formula & space group & functional & result \\
\hline
K3PO4·7H2O & P21 & r2SCAN & O 2p orbital occupancy per atom 5.1; O 2p-band center vs. VBM (occupied states) -2.98 eV \\
CaNiGe₂O₆ & P2₁/c & r²SCAN+U & Ni 3d orbital occupancy per atom 8.2; Ni 3d-band center vs. VBM (occupied states) -2.40 eV; Ge 4s orbital occupancy per atom 0.5; Ge 4s-band center vs. VBM (occupied states) -7.86 eV; Ge 4p orbital occupancy per atom 1.0; Ge 4p-band center vs. VBM (occupied states) -4.87 eV \\
Ir₂VAl & P4/mmm & r2SCAN & Ir 5d orbital occupancy per atom 8.1; iridium 5d band centre (filled states only, Fermi level at zero) -3.55 eV; V 3d orbital occupancy per atom 3.8; vanadium 3d band centre (filled states only, Fermi level at zero) -2.38 eV; Al 3p orbital occupancy per atom 2.3; aluminum 3p band centre (filled states only, Fermi level at zero) -5.02 eV \\
SnSi(PO₄)₂ & C2/m & r2SCAN & P 3p orbital occupancy per atom 1.1; P 3p-band center vs. VBM (occupied states) -5.96 eV; O 2p orbital occupancy per atom 5.1; O 2p-band center vs. VBM (occupied states) -3.54 eV \\
KMoO₃(IO₃) & P2₁/c & r2SCAN & O 2p orbital occupancy per atom 4.8; O 2p-band center vs. VBM (occupied states) -2.01 eV \\
PbMgPuO₆ & P-31c & r2SCAN & Pb 6s orbital occupancy per atom 1.4; lead 6s band centre (filled states only, Fermi level at zero) -6.43 eV; Pb 6p orbital occupancy per atom 0.8; lead 6p band centre (filled states only, Fermi level at zero) -4.51 eV; Pu 6d orbital occupancy per atom 1.6; plutonium 6d band centre (filled states only, Fermi level at zero) -4.59 eV \\
Zr₂₁S₈ & I4/m & r2SCAN & Zr 4d orbital occupancy per atom 3.1; zirconium 4d band centre (filled states only, Fermi level at zero) -1.79 eV; S 3p orbital occupancy per atom 4.5; sulfur 3p band centre (filled states only, Fermi level at zero) -5.84 eV \\
TlAlMo₂O₈ & P-3m1 & r2SCAN & Tl 6s orbital occupancy per atom 1.9; Tl 6s-band center vs. VBM (occupied states) -1.67 eV; Tl 6p orbital occupancy per atom 0.4; Tl 6p-band center vs. VBM (occupied states) -2.42 eV; Al 3p orbital occupancy per atom 0.6; Al 3p-band center vs. VBM (occupied states) -4.41 eV \\
La2YPd9 & P4/mmm & r2SCAN & La 5d orbital occupancy per atom 2.2; lanthanum 5d band centre (filled states only, Fermi level at zero) -2.96 eV; La 4f orbital occupancy per atom 0.3; lanthanum 4f band centre (filled states only, Fermi level at zero) -2.44 eV; Y 4d orbital occupancy per atom 1.9; yttrium 4d band centre (filled states only, Fermi level at zero) -2.81 eV \\
K₃DyOs₂O₉ & P-3m1 & r2SCAN & O 2p orbital occupancy per atom 4.9; oxygen 2p band centre (filled states only, Fermi level at zero) -3.92 eV \\
YNi₅Ga₇ & Imm2 & r2SCAN & Y 4d orbital occupancy per atom 2.3; yttrium 4d band centre (filled states only, Fermi level at zero) -2.96 eV; Ni 3d orbital occupancy per atom 8.9; nickel 3d band centre (filled states only, Fermi level at zero) -2.06 eV; Ga 4s orbital occupancy per atom 1.1; gallium 4s band centre (filled states only, Fermi level at zero) -6.94 eV \\
CmNi2Pt3 & P6/mmm & r2SCAN & Cm 6d electron count per atom (filled states) 2.2; centroid of the occupied Cm 6d PDOS (EF = 0) -3.35 eV; Cm 5f electron count per atom (filled states) 7.1; centroid of the occupied Cm 5f PDOS (EF = 0) -3.48 eV; Ni 3d orbital occupancy per atom 8.8; nickel 3d band centre (filled states only, Fermi level at zero) -1.58 eV \\
clinokurchatovite (CaMgB₂O₅) & - & r2SCAN & B 2p orbital occupancy per atom 1.1; B 2p-band center vs. VBM (occupied states) -4.46 eV; O 2p orbital occupancy per atom 5.1; O 2p-band center vs. VBM (occupied states) -2.59 eV \\
CrMnFeAs & F-43m & r2SCAN & Cr 3d orbital occupancy per atom 5.2; chromium 3d band centre (filled states only, Fermi level at zero) -2.92 eV; Mn 3d orbital occupancy per atom 5.7; manganese 3d band centre (filled states only, Fermi level at zero) -2.91 eV; Fe 3d orbital occupancy per atom 7.0; iron 3d band centre (filled states only, Fermi level at zero) -1.96 eV \\
K₃Ho₃ZrS₈ & R-3m & r²SCAN+rVV10 & K 3p orbital occupancy per atom 6.0; K 3p-band center vs. VBM (occupied states) -12.81 eV; Ho 5d orbital occupancy per atom 1.8; Zr 4d orbital occupancy per atom 2.5; S 3p orbital occupancy per atom 4.9; S 3p-band center vs. VBM (occupied states) -1.66 eV \\
La6Co2Zn & Immm & r2SCAN & La 5d orbital occupancy per atom 2.4; lanthanum 5d band centre (filled states only, Fermi level at zero) -1.44 eV; La 4f orbital occupancy per atom 0.2; lanthanum 4f band centre (filled states only, Fermi level at zero) -1.22 eV; Co 3d orbital occupancy per atom 7.9; cobalt 3d band centre (filled states only, Fermi level at zero) -1.64 eV \\
Pt₉Cu₂In & P4/mmm & r2SCAN & In 5p orbital occupancy per atom 2.1; indium 5p band centre (filled states only, Fermi level at zero) -4.90 eV \\
Sr₂IrPtIn₄ & Amm2 & r2SCAN & Ir 5d orbital occupancy per atom 8.3; iridium 5d band centre (filled states only, Fermi level at zero) -2.11 eV; Pt 5d orbital occupancy per atom 9.2; platinum 5d band centre (filled states only, Fermi level at zero) -3.22 eV; In 5s orbital occupancy per atom 1.3; indium 5s band centre (filled states only, Fermi level at zero) -5.65 eV \\
PbHfO3 & Pbam & r2SCAN & O 2p orbital occupancy per atom 5.0; O 2p-band center vs. VBM (occupied states) -2.38 eV \\
CsHB₂P₂O₉ & P2₁/c & r2SCAN & Cs 5p orbital occupancy per atom 6.0; Cs 5p-band center vs. VBM (occupied states) -5.48 eV; H 1s orbital occupancy per atom 0.4; H 1s-band center vs. VBM (occupied states) -7.83 eV; B 2p orbital occupancy per atom 1.1; B 2p-band center vs. VBM (occupied states) -6.24 eV \\
Ca₄SbTe₂I & I4/mmm & r²SCAN+rVV10 & Sb 5s orbital occupancy per atom 1.8; Sb 5s-band center vs. VBM (occupied states) -7.81 eV; Sb 5p orbital occupancy per atom 5.0; Sb 5p-band center vs. VBM (occupied states) -0.69 eV; Te 5s orbital occupancy per atom 1.8; Te 5s-band center vs. VBM (occupied states) -10.57 eV \\
Ba₂MnSe₃ & Cmcm & r²SCAN+rVV10 & Ba 5p orbital occupancy per atom 6.0; Ba 5p-band center vs. VBM (occupied states) -12.40 eV; Mn 3d orbital occupancy per atom 5.4; Mn 3d-band center vs. VBM (occupied states) -2.48 eV; Se 4p orbital occupancy per atom 5.3; Se 4p-band center vs. VBM (occupied states) -1.62 eV \\
Mn5Ga3Ge2 & Cmcm & r2SCAN & Ge 4s orbital occupancy per atom 1.5; germanium 4s band centre (filled states only, Fermi level at zero) -9.22 eV; Ge 4p orbital occupancy per atom 3.1; germanium 4p band centre (filled states only, Fermi level at zero) -3.76 eV \\
Mn₃CoB₄ & Pm & r2SCAN & Mn 3d orbital occupancy per atom 5.8; manganese 3d band centre (filled states only, Fermi level at zero) -2.78 eV; Co 3d orbital occupancy per atom 7.8; cobalt 3d band centre (filled states only, Fermi level at zero) -2.57 eV; B 2p orbital occupancy per atom 2.7; boron 2p band centre (filled states only, Fermi level at zero) -5.50 eV \\
Sr₃ScIrO₆ & R-3c & r2SCAN & Sc 3d orbital occupancy per atom 1.3; Sc 3d-band center vs. VBM (occupied states) -3.87 eV; Ir 5d orbital occupancy per atom 7.1; Ir 5d-band center vs. VBM (occupied states) -2.67 eV; O 2p orbital occupancy per atom 5.1; O 2p-band center vs. VBM (occupied states) -3.70 eV \\
BaNdSn₂S₆ & Pmc2₁ & r2SCAN & S 3p orbital occupancy per atom 4.8; S 3p-band center vs. VBM (occupied states) -2.40 eV \\
Tl₂Ac₂HfS₆ & C2/m & r²SCAN+rVV10 & Tl 6s orbital occupancy per atom 1.9; Tl 6s-band center vs. VBM (occupied states) -4.19 eV; Tl 6p orbital occupancy per atom 0.9; Ac 6d orbital occupancy per atom 1.7; Ac 5f orbital occupancy per atom 0.5; Ac 5f-band center vs. VBM (occupied states) -2.97 eV \\
Zr₂Rh₃Cd & P-3m1 & r2SCAN & Zr 4d orbital occupancy per atom 2.9; zirconium 4d band centre (filled states only, Fermi level at zero) -3.15 eV; Rh 4d orbital occupancy per atom 8.4; rhodium 4d band centre (filled states only, Fermi level at zero) -3.03 eV; Cd 4d orbital occupancy per atom 9.9; cadmium 4d band centre (filled states only, Fermi level at zero) -9.18 eV \\
Cr₂Rh₃ & I4/mmm & r2SCAN & Cr 3d orbital occupancy per atom 4.9; chromium 3d band centre (filled states only, Fermi level at zero) -1.97 eV; Rh 4d orbital occupancy per atom 8.2; rhodium 4d band centre (filled states only, Fermi level at zero) -2.82 eV \\
Cu₉Ga₂Ge & P4/mmm & r2SCAN & Ge 4s orbital occupancy per atom 1.6; germanium 4s band centre (filled states only, Fermi level at zero) -9.16 eV; Ge 4p orbital occupancy per atom 3.4; germanium 4p band centre (filled states only, Fermi level at zero) -4.29 eV \\
C₁₄H₁₂Fe₂N₂O₆ & P2₁/c & r²SCAN+rVV10 & N 2p orbital occupancy per atom 3.4; N 2p-band center vs. VBM (occupied states) -5.62 eV; H 1s orbital occupancy per atom 0.7; H 1s-band center vs. VBM (occupied states) -5.48 eV; Fe 3d orbital occupancy per atom 6.8; Fe 3d-band center vs. VBM (occupied states) -1.60 eV \\
WCo3Ni4 & I4/mmm & r2SCAN & W 5d orbital occupancy per atom 5.1; tungsten 5d band centre (filled states only, Fermi level at zero) -3.87 eV; Co 3d orbital occupancy per atom 7.7; cobalt 3d band centre (filled states only, Fermi level at zero) -2.78 eV; Ni 3d orbital occupancy per atom 8.8; nickel 3d band centre (filled states only, Fermi level at zero) -2.48 eV \\